DFT results

## Ba2Pd in No. 62
r²SCAN results
g(EF): 0.77 per eV per atom